DFT results

According to LDA, a (10-10) slab of hexagonal Al3Au2CuHf3 (P-62m) (film 17.5 angstroms in thickness) has a near-Fermi-level density of states (DOS, window half-width ≈ 0.2 eV) of 0.556 states/eV per atom.
According to LDA, the (100) surface of TiVW (P4/nmm) (6.2 Å film) has a near-Fermi-level density of states (DOS, window half-width ≈ 0.2 eV) of 1.258 states/eV per atom.
At the LDA level, an atomically thin sheet of monoclinic Hf3S2Se8Ta2 (Cm) (1-layer) shows a near-Fermi-level density of states (DOS, window half-width ≈ 0.2 eV) of 0.393 states/eV per atom.
According to rVV10, an atomically thin sheet of trigonal NbS6Sn2 (P-31m) (1-layer) has a near-Fermi-level density of states (DOS, window half-width ≈ 0.2 eV) of 0.250 states/eV per atom.
At the r²SCAN level, a (100) slab of tetragonal Pt2PuSi2 (P4/nmm) (film 4.2 angstroms in thickness) (remark: not the ground state) shows a near-Fermi-level density of states (DOS, window half-width ≈ 0.2 eV) of 0.974 states/eV per atom, a degree of spin polarisation around EF of 34.06 % and a highest spin magnetic moment among all atomic sites of 5.215 Bohr magnetons.
According to HISS, the (010) surface of WMoGeSi3 (Cmcm) (4.0 Å film) has a near-Fermi-level density of states (DOS, window half-width ≈ 0.2 eV) of 0.530 states/eV per atom.
According to HSE06, a (11-20) slab of trigonal AgAu2InSb (P3m1) (film 4.3 angstroms in thickness) has a near-Fermi-level density of states (DOS, window half-width ≈ 0.2 eV) of 0.147 states/eV per atom.
According to HISS, the (110) surface of CrTaC2 (P4/mmm) (4.3 Å film) has a near-Fermi-level density of states (DOS, window half-width ≈ 0.2 eV) of 0.129 states/eV per atom.
At the HSE06+D3(BJ) level, Hf2TaS3Te3 (Cm) shows a near-Fermi-level density of states (DOS, window half-width ≈ 0.2 eV) of 0.312 states/eV per atom.
At the BEEF-vdW level, a (11-20) slab of trigonal BiCoCuSn (P3m1) (film 8.1 angstroms in thickness) shows a near-Fermi-level density of states (DOS, window half-width ≈ 0.2 eV) of 0.884 states/eV per atom.
According to WC, a (010) slab of orthorhombic AuLaSiZn2 (Imm2) (film 12.7 angstroms in thickness) has a near-Fermi-level density of states (DOS, window half-width ≈ 0.2 eV) of 0.437 states/eV per atom.
At the GGA-PBEsol level, a (100) slab of tetragonal Hf2NNiZn (P4/nmm) (film 10.2 angstroms in thickness) shows a near-Fermi-level density of states (DOS, window half-width ≈ 0.2 eV) of 0.530 states/eV per atom.
According to HSE06, the (101) surface of FeBi2 (I4/mcm) (8.7 Å film) has a near-Fermi-level density of states (DOS, window half-width ≈ 0.2 eV) of 0.399 states/eV per atom and a degree of spin polarisation around EF of 10.77 %.
According to HISS, monoclinic CoNiZr2 (P21/m) has a near-Fermi-level density of states (DOS, window half-width ≈ 0.2 eV) of 0.642 states/eV per atom.
According to HSE06, a (001) slab of orthorhombic In4LaRu (Pmma) (film 22.2 angstroms in thickness) has a near-Fermi-level density of states (DOS, window half-width ≈ 0.2 eV) of 0.392 states/eV per atom.
According to PBEsol+SOC, a (110) slab of monoclinic CrFeSb4 (P2/m) (film 5.5 angstroms in thickness) has a near-Fermi-level density of states (DOS, window half-width ≈ 0.2 eV) of 0.714 states/eV per atom, a highest spin magnetic moment among all atomic sites of 2.085 Bohr magnetons and a largest orbital moment magnitude on any atom of 0.093 Bohr magnetons.
According to r²SCAN, a (010) slab of monoclinic Cu6NiPt (C2/m) (film 9.1 angstroms in thickness) (remark: doubtful) has a near-Fermi-level density of states (DOS, window half-width ≈ 0.2 eV) of 0.483 states/eV per atom.
According to PBEsol+D3, a (110)-cut slab of CaHg (thickness ≈ 10 Å, Zn substituted for the outermost Hg) has a near-Fermi-level density of states (DOS, window half-width ≈ 0.2 eV) of 0.793 states/eV per atom.
At the HSE06 level, a (010) slab of orthorhombic GaGe2Ni2 (Pmmn) (film 8.2 angstroms in thickness) shows a near-Fermi-level density of states (DOS, window half-width ≈ 0.2 eV) of 0.297 states/eV per atom.
According to HSE06, a (111) slab of cubic BiCs2F6 (Fm-3m) (film 5.4 angstroms in thickness) (remark: doubtful: the average over energy may be far from the value at the Fermi level itself, and can even change the other way) has a near-Fermi-level density of states (DOS, window half-width ≈ 0.2 eV) of 0.518 states/eV per atom.
According to r²SCAN, a (101) slab of tetragonal HfIn4Pd5 (P4/mmm) (film 9.7 angstroms in thickness) has a near-Fermi-level density of states (DOS, window half-width ≈ 0.2 eV) of 0.495 states/eV per atom.
According to GGA-PBEsol, a (100) slab of tetragonal Ir2Pt (I4/mmm) (film 8.2 angstroms in thickness) has a near-Fermi-level density of states (DOS, window half-width ≈ 0.2 eV) of 1.325 states/eV per atom.
At the HSE06 level, a (110) slab of orthorhombic BaCa2Sn (Cmcm) (film 9.5 angstroms in thickness) shows a near-Fermi-level density of states (DOS, window half-width ≈ 0.2 eV) of 0.595 states/eV per atom.
According to LDA, a (100) slab of monoclinic Ag3Al (C2/m) (film 10.0 angstroms in thickness) has a near-Fermi-level density of states (DOS, window half-width ≈ 0.2 eV) of 0.293 states/eV per atom.
According to LDA, a (010) slab of orthorhombic Ca3In3Mg2 (Immm) (film 7.4 angstroms in thickness) (remark: doubtful) has a near-Fermi-level density of states (DOS, window half-width ≈ 0.2 eV) of 0.817 states/eV per atom.
According to r2SCAN+D3(BJ), orthorhombic AsBaF (Cmcm) (remark: doubtful) has a near-Fermi-level density of states (DOS, window half-width ≈ 0.2 eV) of 0.161 states/eV per atom.
According to HSE06, a (100) slab of tetragonal LaMgSn (P4/nmm) (film 13.8 angstroms in thickness) has a near-Fermi-level density of states (DOS, window half-width ≈ 0.2 eV) of 0.601 states/eV per atom.
According to optB88-vdW, a sheet of NbSn3S8 (C2/m) (2 layers) (remark: doubtful: the cells may differ in a second way, such as a distortion that only some of them made, so their differences needn't come from the stated change) has a near-Fermi-level density of states (DOS, window half-width ≈ 0.2 eV) of 0.184 states/eV per atom.
At the WC level, a (110) slab of cubic AlRhRuTi (F-43m) (film 10.6 angstroms in thickness) shows a near-Fermi-level density of states (DOS, window half-width ≈ 0.2 eV) of 0.520 states/eV per atom.
At the GGA-PBEsol level, a (001) slab of monoclinic Au3GaSn (P21/m) (film 8.6 angstroms in thickness) shows a near-Fermi-level density of states (DOS, window half-width ≈ 0.2 eV) of 0.413 states/eV per atom.
At the mBEEF level, a (11-20) slab of trigonal Al2Au2BaMg (P-3m1) (film 6.7 angstroms in thickness) shows a near-Fermi-level density of states (DOS, window half-width ≈ 0.2 eV) of 0.655 states/eV per atom.
According to r²SCAN, a (010) slab of orthorhombic PSc3 (Pnma) (film 4.1 angstroms in thickness) has a near-Fermi-level density of states (DOS, window half-width ≈ 0.2 eV) of 1.257 states/eV per atom.